Simulation summary

In<sub>2</sub>GaSb<sub>3</sub> (space group Cmc2<sub>1</sub>) by r2SCAN → volumetric mass density 5.571 g/cm3, average nearest-neighbor distance ⟨d<sub>NN</sub>⟩ 2.744 Å, a-axis lattice constant 4.520 Å, unit-cell parameter b 23.54 Å, lattice parameter c 7.449 Å, average of the 4 shortest interatomic distances from the Sb site 2.780 Å
BeCdSeTe (space group Pmm2), +1.5% isotropic strain within the (100) plane by HISS → calculated band gap 1.96 eV
TlInH<sub>2</sub>S<sub>2</sub> (space group P-1) by B3LYP (remark: doubtful: it includes the strain energy of another functional's geometry) → ΔE<sub>mix</sub> vs. P-1 InHS and P-1 TlHS -30.38 meV/atom
In<sub>3</sub>RhGa<sub>2</sub> (space group Immm) by HSEsol → volume 19.4 A^3/atom
calcium nitride chloride (space group R-3m) by AFQMC → cohesive energy E<sub>c</sub> 4.228 eV/atom
hexagonal cadmium selenide, +1% (10-10) biaxial strain, out-of-plane dimension fixed by r2SCAN → average nearest-neighbor distance ⟨d<sub>NN</sub>⟩ 2.670 Å, shortest Cd–neighbor distance in the first coordination shell 2.670 Å, maximum first-shell Cd–neighbour separation r<sub>max</sub> 2.680 Å
Sr2CoZnO2Se2 (space group P3m1) by CHGNet 0.3.0+D3(BJ) (machine-learned potential) (remark: not the ground state) → bulk modulus B<sub>0</sub> 56 GPa
PtAuBi<sub>3</sub> (space group P2<sub>1</sub>/m), in the NiAuBi<sub>3</sub> lattice by PBEsol → softest optical mode frequency at q = 0 (negative if unstable) 32.88 cm^-1
Ti<sub>2</sub>VRh<sub>9</sub> (space group P-3m1) by HSE12s → near-Fermi-level density of states (DOS, window half-width ≈ 0.4 eV) 0.497 states/eV per atom, max. Γ phonon freq. (computed cell) 283.2 cm^-1, ΔE<sub>mix</sub> vs. Pm-3m TiRh<sub>3</sub> and Pm-3m VRh<sub>3</sub> -6.773 meV/atom
ZrIr<sub>2</sub>Zn (space group P4/mmm), +1.5% (110) biaxial strain, out-of-plane dimension fixed by HSE12s → calculated band gap 0.00 eV
ZnCdTe<sub>2</sub> (space group P-4m2) by mBEEF → calculated band gap 1.30 eV
Na<sub>2</sub>Ga<sub>2</sub>O<sub>2</sub>SSe (space group Pm), +2% isotropic strain within the (001) plane by r2SCAN → elastic strain energy 4.516 meV/atom, ⟨σ<sub>∥</sub>⟩ (tension positive) 1.857 GPa
Pd<sub>3</sub>In (space group Pm-3m), uniaxial strain ∥ [110]: +1.6% by SevenNet-0 (machine-learned potential) → elastic strain energy 1.236 meV/atom, axial stress under uniaxial loading (tensile positive) 1.449 GPa
AlZn (space group Cm), on the lattice of AlCu by HSE12s+SOC → calculated band gap 0.00 eV
Be<sub>2</sub>SeTe (space group I-42d), +0.75% isotropic strain within the (100) plane by r2SCAN → softest optical mode frequency at q = 0 (negative if unstable) 116.5 cm^-1, ⟨ε<sub>∞</sub>⟩ 6.306, mean long-wavelength refractive index 2.511
CdMg<sub>4</sub>S<sub>4</sub>Se (space group I-4m2), -4.5% (110) biaxial strain, out-of-plane dimension fixed by PBEsol → elastic strain energy 38.58 meV/atom, ⟨σ<sub>∥</sub>⟩ (tension positive) -6.362 GPa